orthorhombic PtMnO4 (Fdd2) / a study of an altermagnet's splitting in HSE06 (with r²SCAN's k-mesh correction) (remark: from a coarse k-mesh) / HSE06-calculated average altermagnetic (AM) splitting of opposite-spin bands: 0.061 eV
orthorhombic manganese(II) tellurite (MnTeO3) (Pnma) / r²SCAN+U / V/N: 13.1 Å³ per atom
cubic CoNi3O4 (Pm-3m) / r²SCAN / bulk modulus: 212 GPa
Ba4TlN2 (R-3m) / rev-vdW-DF2 / net spin moment: 0.00 μB/atom
rhombohedral CrBS3 (R-3c) / PBE / largest atomic magnetic moment: 2.46 μB / μ_0M_s: 0.00 T / magnetic energy difference ΔE = E_other − EFM (lowest-energy other order): -63 meV per magnetic atom
CrWCl6 (R3) / r²SCAN+U / formation energy per atom: -1.24 eV/atom
trigonal ordered Mg0.8Hg0.2S (P-3m1) / PET-MAD, harmonic (on a structure that the potential relaxed and DFT didn't) / MLIP-predicted lowest ω_opt(Γ) (< 0 if imaginary): -54 cm-1 / ML-potential frequency of the top Gamma-point phonon excluding the LO shift: 430 cm-1 / lowest phonon frequency at cell-doubling wavevectors from a machine-learning potential (negative if imaginary): -54 cm-1 / largest imaginary phonon frequency from a machine-learning potential (given as negative, 0 if none): -54 cm-1 / phonon ω_max (MLIP): 430 cm-1
tetragonal CoZrCaSi (P4/nmm) / PBE / largest atomic magnetic moment: 0.19 μB / μ_0M_s: 0.07 T / modulus of the electron spin polarization P(EF): 5 % / magnetic energy difference ΔE = E_other − EFM (lowest-energy other order): 0.0 meV per magnetic atom